Q: What does DFT (r2SCAN) give for Ca$_2$NiIr$_3$Sb$_4$ in P$\bar{4}$m2, tetragonal?
A: The density of states at the Fermi level with spin-orbit coupling is 0.49 per eV per atom.

Q: What does DFT (r2SCAN) give for La2Ir3AuSb4 in P-4m2?
A: The reflectivity (450 nm) is 43 %, the reflectivity (550 nm) is 42 %, the reflectivity (633 nm) is 42 % and the reflectivity (650 nm) is 42 %.

Q: What does DFT (r2SCAN) give for RbLu(SeO$_4$)$_2$ in P$\bar{3}$, trigonal?
A: The formation energy from the elements is -1.68 eV/atom.

Task: estimate the r2SCAN+rVV10 shifted to the HSE06 gap result for C17H13AgClN3O4S in P-1.
Answer: principal refractive index at 589 nm (28° from b) 1.76, index of refraction at 589 nm along a principal axis tilted 49° from a 1.89 and refractive index (589 nm, 45° from c) 2.12

Task: estimate the DFT (r2SCAN) result for Cs$_2$Mo$_2$O$_5$(HAsO$_4$)$_2$·H$_2$O in P$\bar{1}$, triclinic.
Answer: hull distance 0.0 meV/atom, cohesive energy of the solid 4.50 eV/atom and theoretical density 3.85 g/cc

Q: What does r2SCAN+U give for MgCo$_3$P$_8$O$_{24}$ in C2, monoclinic?
A: The electron density-of-states effective mass is 21 mₑ, the effective DOS N$_c$ (T = 300 K) is 2.5e+21 per cm³, the energy offset of the next same-spin conduction band is 0.00 eV, the density-of-states mass m$_d$* for holes is 18 mₑ, the effective density of states in the valence band at 300 K is 2e+21 per cm³ and the energy separation to the next valence band of the same spin is 0.00 eV.

Q: What does r2SCAN+U give for Tl$_2$VF$_6$ in Immm, orthorhombic?
A: The magnetic moment is 0.11 Bohr magnetons per atom.

Task: estimate the DFT (r2SCAN) result for Sr$_2$AgSi$_3$ in Fddd, orthorhombic.
Answer: average Bader volume per Sr atom 19.6 Å^3, average Bader volume per Ag atom 26.4 Å^3 and average Bader volume per Si atom 26.0 Å^3

Task: estimate the r2SCAN with spin–orbit coupling result for CsAuSiH$_6$ in P1, triclinic.
Answer: energy separation of the spin-split valence bands 36 meV and SOC-induced conduction-band spin splitting 70 meV

Q: What does DFT (r2SCAN) give for La2GaSi2 in Immm?
A: The plasma energy ħω_p is 3.61 eV, the root-mean-square Fermi velocity is 4.39 ×10⁵ m/s, the electrical resistivity times electron MFP is 18.5 ×10⁻¹⁶ Ω m², the ω$_p$,min is 2.88 eV, the ħω_p (max) is 4.33 eV and the figure of merit ρλ along the optimal transport axis is 13.5 ×10⁻¹⁶ Ω m².

Q: What does DFT (r2SCAN) give for YSc$_2$Pd$_9$ in P4/mmm, tetragonal?
A: The Y-4d N(E$_F$) per eV per Y atom is 0.39, the Sc-3d N(E$_F$) per eV per Sc atom is 0.35 and the Pd-4d N(E$_F$) per eV per Pd atom is 0.41.

Task: estimate the r2SCAN+rVV10 result for KYGeCl6 in P-31c.
Answer: average Bader volume per K atom 21.7 Å^3, average Bader volume per Y atom 14.0 Å^3, average Bader volume per Ge atom 16.2 Å^3 and average Bader volume per Cl atom 35.0 Å^3

Q: What does DFT (r2SCAN) give for Sr$_2$Pd$_4$Al$_5$ in Pnma, orthorhombic (remark: metallic, and in good metals electrons carry most of the heat)?
A: The bulk-to-shear modulus ratio is 2.24, the longitudinal sound velocity is 4.92 km s⁻¹, the transverse sound velocity is 2.61 km s⁻¹, the mean sound speed is 2.91 km s⁻¹, the Debye temperature is 321 K and the minimum lattice thermal conductivity is 0.77 W/(m·K).

Q: What does r2SCAN+U+rVV10 give for TlCoCl$_4$ in P$\bar{1}$, triclinic?
A: The magnetic moment is 0.00 Bohr magnetons per atom.

Q: What does DFT (r2SCAN) give for Ti$_6$NbZn in P4/mmm, tetragonal?
A: The bare intraband plasma frequency ħω_p is 3.75 eV, the minimum principal-axis bare plasma energy ħω_p,min is 3.63 eV, the lowest-energy plasmon is 17.10 eV, the plasmonic quality factor −ε$_1$/ε$_2$ at 633 nm is 0.27, the solar absorptance at zero transmittance is 39 % and the visible transmittance T$_{vis}$ at a film thickness of 10 nm is 27 %.

Q: What does DFT (r2SCAN) give for Sr$_2$Pd$_6$Ge in C2/m, monoclinic?
A: The density of states at the Fermi level is 0.25 per eV per atom.

Task: estimate the DFT (r2SCAN) result for Tl2PaTaO6 in No. 225.
Answer: formation energy from the elements -2.69 eV/atom

Q: What does DFT (r2SCAN) give for CaMgAuAl in Amm2, orthorhombic?
A: The reflection dip wavelength λ$_{dip}$ is 690 nm and the dip reflectance is 53 %.

Q: What does r2SCAN+rVV10 give for Hf$_3$ZrBi$_4$ in Pmmn, orthorhombic?
A: The density of states at the Fermi level is 0.58 per eV per atom.

Task: estimate the r2SCAN+rVV10 result for NaCaScBr$_6$ in P$\bar{3}$1c, trigonal.
Answer: Sc–Br nearest-neighbor distance 2.65 Å, Ca–Br nearest-neighbor distance 2.87 Å and Na–Br nearest-neighbor distance 2.96 Å

Task: estimate the DFT (r2SCAN) result for Y$_3$Hf$_3$CoTe$_2$ in P$\bar{6}$2m, hexagonal.
Answer: reflection dip wavelength λ$_{dip}$ 470 nm and dip reflectance 39 %

Task: estimate the hybrid DFT (HSE06) result for DyErSe$_2$Br$_2$ in Pmm2, orthorhombic (remark: 4f levels left out).
Answer: calculated bandgap energy 3.16 eV

Task: estimate the DFT (r2SCAN) result for TiTaCrRh in F$\bar{4}$3m, cubic.
Answer: average QTAIM charge of Ti 1.35 e, average QTAIM charge of Ta 0.76 e, average QTAIM charge of Cr -0.31 e and average QTAIM charge of Rh -1.81 e

Q: What does DFT (r2SCAN) give for SrNi3As2 in C2/m?
A: The C46 is 1.0 GPa.

Q: What does r2SCAN shifted to the HSE06 gap give for BaGaGeH in P3m1, trigonal?
A: The refractive index for 589 nm light polarised normal to the c axis is 4.39 and the refractive index n$_c$ at 589 nm is 3.87.

Q: What does DFT (r2SCAN) give for Ca$_3$Ag$_6$Sn$_5$ in Immm, orthorhombic?
A: The average Bader volume per Ca atom is 15.1 Å^3, the average Bader volume per Ag atom is 22.6 Å^3 and the average Bader volume per Sn atom is 28.7 Å^3.

Task: estimate the DFT (r2SCAN) result for RhPdB in C2/m, monoclinic.
Answer: average QTAIM charge of Rh -0.08 e, average QTAIM charge of Pd -0.16 e and average QTAIM charge of B 0.23 e

Task: estimate the DFT (r2SCAN) result for CoPdRhS$_4$ in Imma, orthorhombic.
Answer: formation energy from the elements -0.50 eV/atom

Q: What does r2SCAN+rVV10 give for C$_2$H$_{13}$NO$_{12}$Se$_2$U in P$\bar{1}$, triclinic?
A: The formation energy from the elements is -1.01 eV/atom.

Q: What does DFT (r2SCAN) give for Mo$_3$Ru$_2$N in P4$_1$32, cubic?
A: The shear modulus G is 115 GPa, the Young's modulus of elasticity is 308 GPa, the Poisson's ratio is 0.34, the theoretical density is 10.7 g/cc, the bulk modulus is 318 GPa and the elastic anisotropy (universal index) is 0.02.

Q: What does DFT (r2SCAN) give for Hf4ZrGa in C2/m?
A: The density of states at the Fermi level is 0.85 per eV per atom.

Q: What does DFT (r2SCAN) give for Zr3PdPtAuZn3 in P-6?
A: The density of states at the Fermi level is 0.65 per eV per atom.